Simulation summary

compound  system  method  product ρλ of resistivity and mean free path (constant mean free path, along a) [×10⁻¹⁶ Ω m²]  product ρλ of resistivity and mean free path (constant mean free path, along c) [×10⁻¹⁶ Ω m²]  product ρλ of resistivity and mean free path (constant mean free path, from the conductivity's mean over directions) [×10⁻¹⁶ Ω m²]
Chevrel-phase TlMo₆Se₈  r2SCAN structure  PBEsol  46.7  40.5  44.4